{"compound": "amorphous ZrF4", "system": "reaction Zr* + 4 F* + 2 HBr(g) → Zr vacancy + ZrF2Br2(g) + 2 HF(g) at a top Zr atom (originally bonded to 6 F), periodic surface cell, 1.39 nm² in area", "method": "ωB97M-V//r²SCAN+rVV10", "remark": "r2SCAN+rVV10 missed its lab check on which materials etch; one site of one small amorphous model", "ΔE_rxn per atom removed (overall reaction) [eV]": 3.40}
{"compound": "fluorinated (-111) facet of m-HfO2 carrying 18.3 F per square nanometre", "system": "reaction Hf* + 4 F* + 3 Hhfac(g) → Hf vacancy + HfF(hfac)3(g) + 3 HF(g) at a top Hf atom (originally bonded to 6 F; already out on the surface, 6.3 Å from its lattice site), reconstructed surface, 1.31 nm² cell", "method": "HSE06-D3(BJ)//r²SCAN+rVV10", "remark": "r2SCAN+rVV10 missed its lab check on which materials etch; the surface has many rebuilt forms, and lower ones may exist; the surface is metastable, as it has a lower form", "ΔE_rxn per atom removed (overall reaction) [eV]": 2.00}
{"compound": "fivefold site of GaF3(01-12)", "system": "reaction Ga* + 3 F* + 2 iPrOH(g) → Ga vacancy + GaF(OiPr)2(g) + 2 HF(g) at a top Ga atom (originally bonded to 5 F), periodic surface cell, 2.01 nm² in area", "method": "r²SCAN+rVV10", "remark": "this method missed its lab check on which materials etch", "ΔE_rxn per atom removed (overall reaction) [eV]": 5.12}
{"compound": "SnF4(001)", "system": "reaction Sn* + 4 F* + N2H4(g) → Sn vacancy + SnF4(N2H4)(g) at a top Sn atom (originally bonded to 6 F), periodic surface cell, 1.65 nm² in area", "method": "ωB97M-V//r²SCAN+rVV10", "remark": "not checked against measurements", "ΔE_rxn per atom removed (overall reaction) [eV]": 2.96}
{"compound": "LaCl3(10-10)", "system": "reaction La* + 3 Cl* + H(Me2amd)(g) → La vacancy + LaCl2(Me2amd)(g) + HCl(g) (Me2amd = N,N'-dimethylacetamidinate) at a top La atom (originally bonded to 8 Cl), 1.96 nm² cell", "method": "r²SCAN+rVV10", "remark": "this method missed its lab check on which materials etch", "ΔE_rxn per atom removed (overall reaction) [eV]": 5.09}
{"compound": "HfF4(100)", "system": "reaction Hf* + 4 F* + 2 H2O(g) → Hf vacancy + HfF2(OH)2(g) + 2 HF(g) at a top Hf atom (originally bonded to 6 F), periodic surface cell, 1.52 nm² in area", "method": "ωB97M-V//r²SCAN+rVV10", "remark": "r2SCAN+rVV10 missed its lab check on which materials etch", "ΔE_rxn per atom removed (overall reaction) [eV]": 4.63}
{"compound": "bulk crystalline AlF3", "space_group": "R-3c", "system": "etch reaction AlF3(s) + Hdmae(g) → AlF2(dmae)(g) + HF(g) (dmae = 2-dimethylaminoethoxide)", "method": "r²SCAN+rVV10", "ΔE_rxn per atom removed (overall reaction) [eV]": 2.52}
{"compound": "ScF3 (100) facet at its site of sixfold coordination", "system": "reaction Sc* + 3 F* + pyridine(g) → Sc vacancy + ScF3(py)(g) (py = pyridine) at a top Sc atom (originally bonded to 6 F), periodic surface cell, 1.62 nm² in area", "method": "r²SCAN+rVV10", "remark": "not checked against measurements; includes a rearrangement of the surface; the vacancy's form may be peculiar to r2SCAN+rVV10", "ΔE_rxn per atom removed (overall reaction) [eV]": 2.96}